r2SCAN predicts that C on P's site next to Se on P's site in zinc-blende InP (space group F-43m) (charge 0) (remark: such values missed their lab check, which had only other elements; one k-point can split like atoms by about 0.3 eV) has an initial-state P 2p core-level shift (CLS) in binding energy vs. pristine bulk, mean over 4 atoms 5.4 Å from the defect centre of -0.11 eV, an initial-state chemical shift of the phosphorus 2p binding energy for one atom 6.2 Å from the centre of the defect, referenced to the perfect lattice of -0.11 eV and an initial-state chemical shift of the phosphorus 2p binding energy for one atom 6.3 Å from the centre of the defect, referenced to the perfect lattice of 0.12 eV.